compound & space group & system & method & remark & bulk elastic modulus [GPa] & observed \\
\hline
lead disulfide & P4₂/nmc & - & r²SCAN+D3(BJ) & doubtful: it relaxed to a cell whose proportions differ from the given one's by over 8% & 31 & - \\
α-PbO2-type silicon(IV) oxide & - & - & r²SCAN & - & 329 & SiO2 (amorphous): bulk modulus = 38 GPa (293 K) \\
MnFe3Co3 & Fmm2 & - & MACE-MPA-0 (machine-learned potential) & - & 164 & - \\
strontium boride & Pm3̄m & - & GGA-PBEsol & - & 152 & - \\
PdIn₂ & I4/mcm & - & HSE & - & 82 & - \\
Hf2CrSi2 & C2/m & - & PET-OMat-S (machine-learned potential) & - & 152 & - \\
InAlB₂N₄ & I4̄2m & - & GGA-PBEsol & - & 241 & - \\
Sr₂ScRuO₆ & P4/mmm & - & SevenNet-0 (machine-learned potential) & - & 130 & - \\
Sc₄Rh₃Cu & P4/mmm & - & MACE-MPA-0 (machine-learned potential) & - & 117 & - \\
La₅As₄P & R3̄m & - & SevenNet-l3i5 (machine-learned potential) & - & 66 & - \\
WMn₄Al & F4̄3m & - & HSE03 & doubtful & 92 & - \\
Pb₂BeSnTe₄ & P2/m & - & GGA-PBEsol & - & 49 & - \\
Li₂Ba₇Sn₂P₁₂O₄₀ & P1̄ & - & GGA-PBEsol & - & 30 & - \\
Ti₄CoRh & P4/mmm & - & r²SCAN & - & 167 & - \\
Sc₃TaSn₂ & P3̄m1 & - & PET-OMAD-S (machine-learned potential) & - & 91 & - \\
C4H20B4F2N2O6 & P-1 & at 3 GPa & rVV10 & - & 34 & - \\